1. amorphous In-Zn oxide (In:Zn = 5:1), Zn atom (bonded to 4 O; 2.93 Å from the defect) at interstitial H (charge -1; as H on metal; nearest metals In at 1.8 Å, Zn at 1.9 Å, In at 2.8 Å, Zn at 2.9 Å and In at 2.9 Å): DFT-r2SCAN (remark: such values missed their lab check; a learned potential made the glass; usually not the lowest form at this charge; the sign means little, as η is near 1) C_Q(⁶⁷Zn) 22.6 MHz, EFG tensor asymmetry 0.97
2. InGaZnO₄ [P2/m], F in an interstitial position paired with Li replacing Zn, Ga and Zn ordered in rows, charge -1, spin 1/2, about C1 symmetry, nucleus: Ga with 4 O at 1.82 to 1.87 Å, 1.82 Å from the atom with the most spin: PBEsol on HSE06 geometries ⁶⁹Ga nuclear quadrupole coupling eQV_zz/h -14.1 MHz, local spin population from Voronoi analysis -0.005 electrons